When the Σ25 (534)[11-2] symmetric tilt grain boundary in diamond-cubic Si is calculated with DFT-PBEsol (remark: not checked against measurements), the GB energy is 0.738 J/m². When CdTe (F-43m) (in shear on (111) along [1-10], other stresses relaxed) is calculated with RPBE, the shear force per unit deformed area at 21% shear strain is 1.74 GPa, the shear force per unit deformed area at 24.5% shear strain is 1.92 GPa, the shear force per unit deformed area at 28% shear strain is 2.07 GPa, the shear force per unit deformed area at 31.5% shear strain is 2.18 GPa, the shear force per unit deformed area at 35% shear strain is 2.25 GPa and the shear force per unit deformed area at 38.5% shear strain is 2.29 GPa. We ran transition-state theory on optB88-vdW//r2SCAN+rVV10 on the reaction O-H* + Hf(NMe2)4 → O-Hf(NMe2)3* + HNMe2 (Hf(NMe2)4 = tetrakis(dimethylamido)hafnium) at a full inhibitor layer of acetic acid (bound by AcOH + OH* → C2H3O2* + H2O; 3.8 per nm²), less one molecule per cell, on disordered RuO2/Ru(0001) with 3.8 OH nm⁻², a stand-in for ruthenium's native oxide (1.57 nm² periodic slab, gas held at 10 Pa) (remark: not checked against measurements; from a constrained structure, not a true saddle; its electronic state is in doubt; one patch of a glass that a learned potential made; other bonds change too; the reference layer relaxed to a lower form; with estimated vibrations) and found that its log10 of the back-reaction rate constant in s⁻¹ at 250 °C is 12.5 and its log10 of the reaction probability at 250 °C is 0.0. When SiH2N(CH3)2(a) → N(CH3)2(a) + SiH2(a) at the Si-terminated NbSi2(10-12) surface is calculated with harmonic transition-state theory on r2SCAN+rVV10//rev-vdW-DF2 (remark: the same calculation in rev-vdW-DF2 missed its lab check on barriers; the barrier may be too low, as DFT didn't follow the whole path), the log10 k_fwd (s⁻¹) at 200 °C is 8.4, the log10 k_fwd (s⁻¹) at 300 °C is 9.3, the log10 k_fwd (s⁻¹) at 400 °C is 9.8 and the 300 °C reverse rate constant per site at unit coverages, log10(k/s⁻¹) is 7.4. We ran r2SCAN ΔSCF on r2SCAN+rVV10 geometries on a surface Al atom (bonded to 3 O, and to Cl of the adsorbate; 0.2 Å below the adsorbate-free surface's top heavy atom) beside reacted TiCl4 (split into Cl3Ti (on Al and O) and Cl (on Al)) on Al2O3 (amorphous, bare surface) (surface coverage 0.90 nm⁻²) (remark: its lab check passed, but had no case like this; one small patch, and a learned potential made the glass; its calibration, in a metal, may not carry over; other products may be lower) and found that its Al 2p3/2 binding energy (referenced to the vacuum level of the adsorbate-free surface, calibrated to one measured line) is 80.44 eV. We ran optB88-vdW//rev-vdW-DF2 on Sc(CH3NC(CH3)NCH2) adsorbed on Sc/Si-terminated ScSi(010) (axes c < a < b) (remark: the same calculation in rev-vdW-DF2 missed its lab check) and found that its ΔE_form (ref. Sc(s), CH4(g), NH3(g), H2(g)) is 2.62 eV. When an O atom (neighbours Zn at 1.96 Å (which has 4 O), In at 2.04 Å (4 O), In at 2.13 Å (6 O), Zn at 2.15 Å (3 O); 2.62 Å from the defect) at an O vacancy (charge 0; the missing O was bonded to 1 In, 1 Ga and 2 Zn; nearest metals Zn at 1.7 Å, Ga at 1.8 Å, Zn at 2.3 Å, In at 2.4 Å and Zn at 2.9 Å) in InGaZnO4 (amorphous, quench rate = 3 K/ps) is calculated with DFT-r2SCAN (remark: such values missed their lab check; a learned potential made the glass), the C_Q (e²qQ/h) of ¹⁷O is -3.43 MHz and the electric-field-gradient (EFG) asymmetry η is 0.78. We ran PBE0-D3(BJ) on r2SCAN+rVV10 geometries on one He atom in hydrogenated amorphous silicon carbonitride (SiCN:H) with 39% H (modelled as Si36N22C28H54) (remark: not checked against measurements; the glass is a bond-switching model) and found that its incorporation energy at the lowest-energy site (relative to the isolated gas species, negative if bound, median of 5 supercells) is -0.04 eV. When Cr_Ru at the prismatic ⟨a⟩ edge dislocation in elemental ruthenium (Ru) (P6_3/mmc) (Burgers vector b = 1/3⟨11-20⟩, dislocation line ∥ [0001], glide plane (1-100), defect spacing along the line 8.5 Å) is calculated with DFT-PBEsol, the d_NN(Cr) in the bulk is 2.6 Å and the net charge on the chromium atom from Löwdin population analysis, in the bulk is 0.34 e. When gaseous Hf(SH) (name: (sulfanyl)hafnium) is calculated with PBE0-D3(BJ)//ωB97X-D3(BJ) (remark: not checked against measurements; the neutral has a lower form), the IP_vert is 6.72 eV, the adiabatic ionization energy is 6.63 eV, the vertical first electron affinity is 0.66 eV and the adiabatic electron affinity EA_ad (anion undergoes rearrangement) is 2.71 eV. When a C atom (bonded to N and 2 C) of intact adsorbed aniline on hydroxylated (0001) surface of wurtzite ZnO with 5.6 bridging OH groups per nm² (surface coverage 0.92 nm⁻²) is calculated with HSE06 ΔSCF on r2SCAN+rVV10 geometries (remark: not checked against measurements; the slab has an unscreened polarization field; a bond of the surface opens), the C 1s core-level shift relative to C bonded to N and 2 C in gas-phase aniline is -1.48 eV. We ran DFT-r2SCAN on baddeleyite-type (P21/c) HfO2 with 12.5% V substitution and 3.12% charge-compensating vacancies, both as a share of cation sites (zero pressure, one Hf27V4O64 SQS) (remark: not checked against measurements) and found that its energy relative to the polar orthorhombic Pca2_1 phase is -63.8 meV per formula unit. When the gas-phase dissociative electron attachment e⁻ + PHMe2 → PMe2 + H⁻ is calculated with r2SCAN-D4//ωB97X-D3(BJ) (remark: not checked against measurements), the minimum energy thermochemically required for the reaction at 0 K is 2.54 eV. When SiF4 adsorbed on Mo(321) precovered with 16.2 Si per nm² (1.11 nm² cell) is calculated with RPBE//rev-vdW-DF2 (remark: the same calculation in rev-vdW-DF2 missed its lab check on clean surfaces), the adsorbate binding energy (negative = attractive) is 0.12 eV and the change in E_ads with respect to the pristine surface (positive = less strongly bound) is -0.01 eV. We ran transition-state theory on optB88-vdW//r2SCAN+rVV10 on bis(tert-butylimido)bis(dimethylamido)molybdenum adsorbed on a full inhibitor layer of acetylacetone (enol) (bound by Hacac + NH2* → C5H7O2* + NH3; 3.4 per nm²), less one molecule per cell, on a-Si3N4 with 4.3 NH2/nm² and 4.3 NH/nm² (1.16 nm² periodic slab, gas held at 10 Pa) (remark: not checked against measurements; crowded by its periodic images; one patch of a glass that a learned potential made; the slab has a lower form; with estimated vibrations) and found that its log10 of the equilibrium site occupancy (fraction of sites) by the intact molecule at 250 °C, neglecting reactions is -5.0. We ran r2SCAN+rVV10 on the 180° domain wall on the (10-10) plane in wurtzite Al0.250In0.750N (inversion domain boundary of zigzag IDB* type, one randomly generated alloy arrangement with 216 sites) and found that its unit-cell parameter a in the single-domain state is 3.421 Å and its single-domain lattice constant c is 5.533 Å.